Task: estimate the PBE result for the (110) surface of PbGe in F-43m (11.4 Å film).
Answer: mean nearest-neighbour distance 2.781 Å, separation of the film's two opposite outermost atomic planes 9.782 Å and minimum interatomic distance 2.755 Å

Task: estimate the r2SCAN+rVV10 result for a sheet of ZrSnS4 in P2/m (1 layer).
Answer: mean nearest-neighbour distance 2.556 Å, out-of-plane distance between the outermost atoms 2.916 Å, unit-cell edge length a 3.656 Å and length of lattice vector b 6.415 Å

Task: estimate the PBE result for a (110)-oriented surface of PtF₄ (platinum tetrafluoride) in Fdd2 (13.5 Å thick film).
Answer: mean nearest-neighbour distance 1.925 Å, separation of the film's two opposite outermost atomic planes 12.99 Å and minimum interatomic distance 1.874 Å

Task: estimate the PBE+D3(BJ) result for a two-dimensional crystal of ordered YCI₀.₅Br₀.₅ in Cm (number of layers: 1).
Answer: mean nearest-neighbour distance 2.211 Å, out-of-plane distance between the outermost atoms 6.822 Å, unit-cell edge length a 3.813 Å and length of lattice vector b 7.062 Å

Task: estimate the PBE result for the (101) surface of NiRu in P4/mmm (8.5 Å film).
Answer: mean nearest-neighbour distance 2.499 Å, separation of the film's two opposite outermost atomic planes 6.370 Å and minimum interatomic distance 2.433 Å

Task: estimate the PBEsol result for sodium sulfate-V(010) (7.3 Å thick film).
Answer: mean nearest-neighbour distance 1.719 Å, separation of the film's two opposite outermost atomic planes 6.639 Å and minimum interatomic distance 1.475 Å

Q: What does r2SCAN give for RuC₂(100) in Pmmn (3.8 Å thick film)?
A: The mean nearest-neighbour distance is 1.597 Å, the separation of the film's two opposite outermost atomic planes is 2.361 Å and the minimum interatomic distance is 1.353 Å.

Q: What does PBEsol give for wurtzite magnesium selenide(101̄0) (3.7 Å thick film)?
A: The mean nearest-neighbour distance is 2.493 Å, the separation of the film's two opposite outermost atomic planes is 1.780 Å and the minimum interatomic distance is 2.493 Å.

Q: What does PBE give for the (11-20) surface of Mg2AsI in R3m (4.5 Å film)?
A: The mean nearest-neighbour distance is 2.583 Å, the separation of the film's two opposite outermost atomic planes is 3.042 Å and the minimum interatomic distance is 2.488 Å.

Q: What does PBEsol give for MnZn(110) in Pm3̄m (6.2 Å thick film)?
A: The mean nearest-neighbour distance is 2.547 Å, the separation of the film's two opposite outermost atomic planes is 4.335 Å and the minimum interatomic distance is 2.545 Å.

Q: What does PBE give for wurtzite aluminum antimonide(101̄0) in P6₃mc (15.2 Å thick film)?
A: The mean nearest-neighbour distance is 2.673 Å, the separation of the film's two opposite outermost atomic planes is 13.27 Å and the minimum interatomic distance is 2.604 Å.

Task: estimate the PBE result for a two-dimensional crystal of MgSnI₅Br.
Answer: mean nearest-neighbour distance 2.826 Å, out-of-plane distance between the outermost atoms 3.469 Å, unit-cell edge length a 7.236 Å, length of lattice vector b 7.278 Å, average distance between Br and its 2 nearest neighbours 2.703 Å and average distance between I and its 2 nearest neighbours 2.922 Å

Q: What does PBEsol give for ordered W₀.₂₅Mo₀.₇₅(010) in Cmmm (6.7 Å thick film)?
A: The mean nearest-neighbour distance is 2.650 Å, the separation of the film's two opposite outermost atomic planes is 4.299 Å and the minimum interatomic distance is 2.642 Å.

Q: What does PBE give for the (110) surface of Co2GaAl in P4/mmm (6.1 Å film)?
A: The mean nearest-neighbour distance is 2.454 Å, the separation of the film's two opposite outermost atomic planes is 4.480 Å and the minimum interatomic distance is 2.412 Å.

Q: What does PBE give for the (100) surface of ZnSiO3 in C2/m (5.9 Å film)?
A: The mean nearest-neighbour distance is 1.729 Å, the separation of the film's two opposite outermost atomic planes is 5.921 Å and the minimum interatomic distance is 1.646 Å.

Task: estimate the PBEsol result for ZrTiNiSi₃(010) in Amm2 (5.6 Å thick film).
Answer: mean nearest-neighbour distance 2.508 Å, separation of the film's two opposite outermost atomic planes 3.954 Å and minimum interatomic distance 2.356 Å